Compound  Symmetry  System  Method  Remark  Result
orthorhombic MoW2Ta  Immm  -  GGA-PBEsol  -  transverse speed of sound in a polycrystal 2.773 km/s; elastic Debye temperature 366.2 K
hexagonal InCuGd  P-62m  -  GGA-PBEsol  without LO-TO splitting  top optical phonon 183 cm-1
monoclinic Al12Mo2Nb  Cm  -  mBEEF  -  density of states within about 0.4 eV of the Fermi level 0.398 states/eV per atom
trigonal InTi2Ba3O9  P-3m1  neutral Ti interstitial (Ti_{i}), 30-atom cell  r²SCAN  -  density of states within about 0.4 eV of the Fermi level 0.021 states/eV per atom; net spin moment of the cell 0.000 μB; largest spin moment on one atom 0.000 μB
orthorhombic TcUC2  Pnma  (001)-oriented surface, 16.4 Å film  r²SCAN  -  density of states within about 0.2 eV of the Fermi level 1.288 states/eV per atom
trigonal NiCo2Te6  P-31m  two-dimensional (2D) nanosheet, 2 layers  HSE  -  density of states within about 0.2 eV of the Fermi level 0.260 states/eV per atom
orthorhombic Hf4SiC2  Cmcm  -  PET-MAD-S 1.6 (machine-learned potential)  -  shear modulus (Hill average) 115.6 GPa; Young's modulus (Hill average) 282.4 GPa; highest zone-centre vibration of the computed cell 610.7 cm⁻¹; Poisson's ratio (Hill average) 0.221; longitudinal speed of sound in a polycrystal 5.206 km/s; transverse speed of sound in a polycrystal 3.114 km/s
tetragonal RhBaSbF  P4/nmm  -  vdW-DF3-opt1  -  density of states within about 0.4 eV of the Fermi level 0.465 states/eV per atom
hexagonal Au3V  P6_3/mmc  -  MS-PBEl  not the ground state  net moment 0.71 μB/atom
hexagonal HfSiC2  P6_3mc  Sn-on-Si substitution (Sn_{Si}) (site 2 of 2), 1 in 12  SevenNet-l3i5 (machine-learned potential)  -  substitution energy 1.40 eV
Zr3Pt5  P4/mmm  Ta substituting for Zr (14-fold site), 1 in 12  GGA-PBEsol  doubtful  substitution energy 0.94 eV
monoclinic FeAsO4  P21/c  Co substituting for Fe, 1 in 8  GGA-PBEsol  not the ground state  substitution energy 1.49 eV
U2Co2Sn  P4/mbm  (100) surface, 7.2 Å film  r²SCAN  doubtful  work function 3.23 eV
orthorhombic PdPtSi  Pnma  neutral Pd-site vacancy (V_{Pd}), 24-atom cell, from the pure elements  rMS-RPBEl  doubtful: it includes the strain energy of another functional's geometry  defect formation energy 1.59 eV
orthorhombic GaKH2  Cmcm  -  GGA-PBEsol  -  lowest optical phonon at the zone centre (negative if imaginary) 83.17 cm⁻¹
monoclinic Al2Zn3Ag2  C2/m  Ga-on-Al substitution (Ga_{Al}), 1 in 8  mBEEF  doubtful: it includes the strain energy of another functional's geometry  substitution energy 0.10 eV
orthorhombic Ag2MgTeSe4  Imma  (110)-oriented surface, 8.3 Å film  GGA-PBEsol  -  computed band gap 0.00 eV
tetragonal NiRh5Ir4  P4/mmm  -  MACE-MPA-0 (machine-learned potential)  -  shear modulus (Hill average) 168.6 GPa; Young's modulus (Hill average) 432.8 GPa; elastic constant C11 591.1 GPa; elastic constant C12 184.0 GPa; elastic constant C13 246.3 GPa; elastic constant C33 471.1 GPa
Ag11AuSn4  Pm  close pair  r²SCAN  doubtful  density of states within about 0.4 eV of the Fermi level 0.275 states/eV per atom
hexagonal AlZnHf4N2  P-6m2  -  PET-OMat-S (machine-learned potential)  -  lowest optical phonon at the zone centre (negative if imaginary) 46.53 cm⁻¹
tetragonal Cu2Pt3W  P4/mmm  (101)-oriented surface, 5.4 Å film  r²SCAN  -  mean distance to the nearest neighbour 2.553 Å; distance between the film's outermost nuclei 4.476 Å; shortest distance between two atoms 2.470 Å
CeMo2CSi2  P4/mmm  neutral Ce vacancy, 24-atom cell, from the pure elements  rVV10  doubtful: it includes the strain energy of another functional's geometry  defect formation energy 4.46 eV
paramontroseite vanadium dioxide  Pnma  -  r2SCAN+rVV10  -  net moment 0.33 μB/atom
trigonal Zn3HgSTe3  P3m1  neutral Zn-site vacancy (V_{Zn}) (next to 3 S and 1 Te), 32-atom cell, from the pure elements  r2SCAN+SOC  doubtful: it includes the strain energy of another functional's geometry  defect formation energy 1.86 eV
Hf3Zr3Co4Si6  Amm2  Au substituting for Co (site 2 of 2), 1 in 12  GGA-PBEsol  -  substitution energy 0.92 eV
tetragonal Hf2Ge  I4/mcm  -  GGA-PBEsol  -  density of states within about 0.2 eV of the Fermi level 0.406 states/eV per atom
trigonal Mo4TaCN4  P3m1  -  MACE-MPA-0 (machine-learned potential)  -  bulk modulus 400 GPa
monoclinic Cu4Ni3Hf2  C2/m  -  r²SCAN  -  density of states within about 0.2 eV of the Fermi level 0.423 states/eV per atom
Mg4In5Ga  P-1  neutral In-on-Mg antisite (next to 1 Ga, 8 In and 3 Mg), 30-atom cell  HSE  -  density of states within about 0.4 eV of the Fermi level 0.346 states/eV per atom
monoclinic Al2InSb3  Cc  (010)-oriented surface, 20.0 Å film  DFT-LDA  -  ionization energy 4.90 eV
LaYGa2  P4/mmm  -  optPBE-vdW  -  density of states within about 0.2 eV of the Fermi level 0.569 states/eV per atom; mean Fermi velocity 3.995 10⁵ m/s
Ba2NiB2O6  C2/m  (100) surface, 12.3 Å film  GGA-PBEsol  -  surface energy 0.68 J/m2